Calculated properties

bare TiN(100) slab, reaction [C6H5S]* + Mo(CO)6 → [C6H5S]Mo(CO)5* + CO at a full inhibitor layer of benzenethiol (bound by PhSH → C6H5S* + ½ H2; 2.8 per nm²), 1.78 nm² cell
functional: r2SCAN+rVV10
remark: an unconfirmed saddle
net Bader charge of the reacting S atom at the TS: -0.40 e
net Bader charge of the reacting Mo atom at the TS: 1.47 e
net Bader charge of the reacting C atom at the TS: 1.10 e